DFT results

According to DFT (PBEsol), the (11-20) facet of PtCu2 in #164 (6.7-Å-thick slab) (remark: doubtful: it includes the strain energy of another functional's geometry) has a surface formation energy of 2.1 J/m².
At the MACE-MPA-0 (machine-learned potential) level, the (100) facet of TiMo5 in #10 (11.0-Å-thick slab) shows a surface formation energy of 3.3 J/m².
At the DFT (PBEsol) level, the (11-20) facet of InScO3 in #161 (10.8-Å-thick slab) shows a surface formation energy of 1.4 J/m².
At the MACE-MPA-0 (machine-learned potential) level, the (100) facet of Fe2Ni3 in #12 (7.1-Å-thick slab) shows a surface formation energy of 2.5 J/m².
According to DFT (PBE), the (0001) facet of α-quartz GeO2 in #152 (9.6-Å-thick slab) has a surface formation energy of 0.5 J/m².
According to WC, the (100) surface of LaRh2As2 in P4/nmm (8.7 Å film) (remark: doubtful: it includes the strain energy of another functional's geometry) has a surface formation energy of 1.2 J/m².
At the WC level, the (110) facet of beta-MoNi4 (12.2-Å-thick slab) (remark: doubtful: it includes the strain energy of another functional's geometry) shows a surface formation energy of 2.9 J/m².
According to PET-OMat-S (machine-learned potential), the (10-10) facet of ZrMn2 Laves phase (12.6-Å-thick slab) has a surface formation energy of 2.1 J/m².
At the DFT (PBEsol) level, the (100) facet of TiW in #65 (6.3-Å-thick slab) shows a surface formation energy of 3.0 J/m².
At the PET-OMat-S (machine-learned potential) level, the (100) surface of BaSeS3 in P21/m (5.4 Å film) shows a surface formation energy of 0.2 J/m².
According to DFT (PBE), the (100) facet of PtNiGeSi in #31 (7.1-Å-thick slab) has a surface formation energy of 1.3 J/m².
When Ag (Fm-3m) is measured, the mean surface energy is 1.14 J/m². According to SCC-DFTB (tight binding), the (0001) surface of 4H-Ag in P63/mmc (11.9 Å film) has a surface formation energy of 1.1 J/m².